{"compound": "P63/mmc Zr(0001) on P4mm PbTiO3(100)", "method": "r2SCAN+rVV10", "remark": "this method failed a lab check: work of separation", "work of separation [J/m²]": 3.05}
{"compound": "hexagonal Ho(0001)/orthorhombic TiGe2(111)", "method": "r2SCAN+rVV10", "work of separation [J/m²]": 3.03, "shortest distance across [Å]": 2.81, "contact potential [eV]": -1.07}